Calculated properties

| Compound | Functional | Remark | n (λ = 1550 nm) |
|---|---|---|---|
| germanium-antimony-tellurium glass (22 at.% Ge, 13 at.% Sb and 65 at.% Te) | r2SCAN with HSE06's shift | a learned potential made the glass | 4.961 |
| arsenic-antimony-tellurium glass (34 at.% As, 8 at.% Sb and 58 at.% Te) | r2SCAN with HSE06's shift | a learned potential made the glass | 4.703 |
| amorphous As31Ge20Se29S20 | r2SCAN with HSE06's shift | a learned potential made the glass | 2.774 |
| germanium-antimony-selenium glass (35 at.% Ge, 29 at.% Sb and 36 at.% Se) | r2SCAN with HSE06's shift | a learned potential made the glass | 4.476 |
| amorphous Ge21Sb10Te36Se33 | r2SCAN with HSE06's shift | a learned potential made the glass | 3.519 |
| arsenic-antimony-tellurium glass (24 at.% As, 41 at.% Sb and 35 at.% Te) | r2SCAN with HSE06's shift | a learned potential made the glass | 5.336 |
| SbTe4 glass | r2SCAN with HSE06's shift | a learned potential made the glass | 5.204 |
| indium-gallium-tellurium glass (18 at.% In, 8 at.% Ga and 74 at.% Te) | r2SCAN with HSE06's shift | a learned potential made the glass | 4.005 |
| amorphous Ge36Ga24Se33S7 | r2SCAN with HSE06's shift | a learned potential made the glass | 3.457 |
| germanium-selenium-sulfur glass (25 at.% Ge, 46 at.% Se and 29 at.% S) | r2SCAN with HSE06's shift | a learned potential made the glass | 2.297 |
| arsenic-selenium glass (36 at.% As and 64 at.% Se) | r2SCAN with HSE06's shift | a learned potential made the glass | 2.802 |
| germanium-selenium-sulfur glass (17 at.% Ge, 16 at.% Se and 67 at.% S) | r2SCAN with HSE06's shift | a learned potential made the glass | 2.118 |
| germanium-tellurium-selenium-sulfur glass (29 at.% Ge, 41 at.% Te, 7 at.% Se and 23 at.% S) | r2SCAN with HSE06's shift | a learned potential made the glass | 3.441 |
| germanium-antimony-selenium-sulfur glass (33 at.% Ge, 28 at.% Sb, 23 at.% Se and 16 at.% S) | r2SCAN with HSE06's shift | a learned potential made the glass | 4.162 |
| gallium-germanium-arsenic-selenium glass (14 at.% Ga, 20 at.% Ge, 21 at.% As and 45 at.% Se) | r2SCAN with HSE06's shift | a learned potential made the glass | 3.126 |
| amorphous Ge28Si17Te29Se26 | r2SCAN with HSE06's shift | a learned potential made the glass | 3.399 |
| amorphous Ge32Te40Se28 | r2SCAN with HSE06's shift | a learned potential made the glass | 3.565 |
| germanium-tellurium-sulfur glass (15 at.% Ge, 50 at.% Te and 35 at.% S) | r2SCAN with HSE06's shift | a learned potential made the glass | 3.528 |
| arsenic-antimony-selenium glass (27 at.% As, 13 at.% Sb and 60 at.% Se) | r2SCAN with HSE06's shift | a learned potential made the glass | 3.000 |
| germanium-silicon-tellurium glass (33 at.% Ge, 37 at.% Si and 30 at.% Te) | r2SCAN with HSE06's shift | a learned potential made the glass | 4.146 |
| indium-arsenic-selenium-sulfur glass (17 at.% In, 22 at.% As, 24 at.% Se and 37 at.% S) | r2SCAN with HSE06's shift | a learned potential made the glass | 2.639 |
| germanium-arsenic-selenium-sulfur glass (23 at.% Ge, 7 at.% As, 39 at.% Se and 31 at.% S) | r2SCAN with HSE06's shift | a learned potential made the glass | 2.317 |
| antimony-tellurium-selenium glass (20 at.% Sb, 43 at.% Te and 37 at.% Se) | r2SCAN with HSE06's shift | a learned potential made the glass | 4.437 |
| GeTe4 glass | r2SCAN with HSE06's shift | a learned potential made the glass | 4.478 |